Computed values

Calculations on MgZnO<sub>2</sub>(Pmc21):H_O 3.12%, 1.3×10²¹ cm⁻³ (ordered alloy, periodic array of neutral dopants, site beside 2 Mg and 2 Zn, at the undoped r2SCAN lattice, site symmetry m, no spin-orbit coupling) with DFT (r2SCAN) (remark: not checked against measurements; another form is close in energy, and other methods may prefer it) yield an electron–dopant coupling strength (RMS matrix element × cell volume, Δk = 0.74 Å⁻¹, 1.26 eV from the CB edge) of 180 eV Å³.
With TASK on r2SCAN geometries, we obtain for Zn<sub>2</sub>SnO<sub>4</sub> (P<sub>4122</sub>) with Hf replacing 12.5% of the Sn atoms, i.e. 1.5×10²¹ Hf atoms per cm³ (neutral dopants on a regular lattice, r2SCAN cell of the dopant-free crystal, SOC off) (remark: not checked against measurements) an electron–dopant coupling strength (RMS matrix element × cell volume, Δk = 0.81 Å⁻¹, 1.69 eV from the CB edge) of 52 eV Å³.
Calculations on ZnSe:Cl (F-43m, N_Cl = 3.4×10²⁰ cm⁻³, 1.56% of Se sites) (neutral dopants on a regular lattice, r2SCAN cell of the dopant-free crystal, SOC off) with LAK on r2SCAN geometries (remark: not checked against measurements) yield an electron–dopant coupling strength (RMS matrix element × cell volume, Δk = 0.48 Å⁻¹, 0.94 eV from the CB edge) of 150 eV Å³.
With HSE06 on r2SCAN geometries, we obtain for InSb (F-43m) with As on 3.12% of the Sb sites (4.5×10²⁰ cm⁻³) (periodic array of neutral dopants, at the undoped r2SCAN+rVV10 lattice, no spin-orbit coupling) (remark: not checked against measurements) an electron–dopant coupling strength (RMS matrix element × cell volume, Δk = 0.83 Å⁻¹, 0.74 eV from the CB edge) of 120 eV Å³.
With TASK on r2SCAN geometries, we obtain for α-Ga<sub>2</sub>O<sub>3</sub> (R-3c) doped with Al on 1.56% of the Ga sites (6.5×10²⁰ cm⁻³) (neutral dopants on a regular lattice, r2SCAN cell of the dopant-free crystal, SOC off) (remark: not checked against measurements) an electron–dopant coupling strength (RMS matrix element × cell volume, Δk = 0.59 Å⁻¹, 1.04 eV from the CB edge) of 36 eV Å³.
With DFT (r2SCAN), we obtain for Zn<sub>2</sub>SnO<sub>4</sub> (P<sub>4122</sub>) with F replacing 3.12% of the O atoms, i.e. 1.5×10²¹ F atoms per cm³ (ordered neutral dopant array, site next to 3 zinc and 1 tin atoms, undoped r2SCAN cell, site symmetry 1, no spin-orbit coupling) (remark: not checked against measurements; another form is close in energy, and other methods may prefer it) an electron–dopant coupling strength (RMS matrix element × cell volume, Δk = 0.81 Å⁻¹, 1.69 eV from the CB edge) of 12 eV Å³.
With LAK on r2SCAN geometries, we obtain for GaN:As (P6_3mc, N_As = 6.1×10²⁰ cm⁻³, substitutional on 1.39% of the N sublattice) (neutral dopants on a regular lattice, r2SCAN cell of the dopant-free crystal, SOC off) (remark: not checked against measurements) an electron–dopant coupling strength (RMS matrix element × cell volume, Δk = 0.40 Å⁻¹, 0.65 eV from the CB edge) of 30 eV Å³.
With LAK on r2SCAN geometries, we obtain for ZnSe:I (F-43m, N_I = 3.4×10²⁰ cm⁻³, 1.56% of Se sites) (neutral dopants on a regular lattice, r2SCAN cell of the dopant-free crystal, SOC off) (remark: not checked against measurements) an electron–dopant coupling strength (RMS matrix element × cell volume, Δk = 0.48 Å⁻¹, 0.94 eV from the CB edge) of 35 eV Å³.
With LAK on r2SCAN geometries, we obtain for InGaZnO<sub>4</sub> (R3m) containing 1.4×10²¹ cm⁻³ of Ta_Ga defects (11.1% of Ga sites) (ordered uncharged dopants of point symmetry m, crystal with separate gallium and zinc layers, r2SCAN-optimized lattice of the undoped material, spin-orbit effects ignored) (remark: not checked against measurements; another form is close in energy, and other methods may prefer it) an electron–dopant coupling strength (RMS matrix element × cell volume, Δk = 0.73 Å⁻¹, 1.51 eV from the CB edge) of 53 eV Å³.
With LAK on r2SCAN geometries, we obtain for ZnSe:Al (F-43m, [Al] = 1.4×10²¹ cm⁻³, 6.25% of the Zn sublattice) (neutral dopants on a regular lattice, r2SCAN cell of the dopant-free crystal, SOC off) (remark: not checked against measurements) an electron–dopant coupling strength (RMS matrix element × cell volume, Δk = 1.11 Å⁻¹, 1.25 eV from the CB edge) of 13 eV Å³.
With HSE06 on r2SCAN geometries, we obtain for wurtzite CdS (P63mc) with Al on 6.25% of the Cd sites (1.2×10²¹ cm⁻³) (periodic array of neutral dopants, at the undoped r2SCAN+rVV10 lattice, no spin-orbit coupling) (remark: not checked against measurements) an electron–dopant coupling strength (RMS matrix element × cell volume, Δk = 0.47 Å⁻¹, 0.85 eV from the CB edge) of 86 eV Å³.
With HSE06 on r2SCAN+rVV10 geometries, we obtain for 2H-WSe<sub>2</sub>:Te (P63/mmc, [Te] = 6.7×10²⁰ cm⁻³, 2.08% of Se sites) (layered crystal in bulk form, neutral dopant superlattice, r2SCAN+rVV10 cell parameters of the undoped host, SOC excluded) (remark: not checked against measurements) an electron–dopant coupling strength (RMS matrix element × cell volume, Δk = 0.64 Å⁻¹, 0.01 eV from the CB edge) of 16 eV Å³.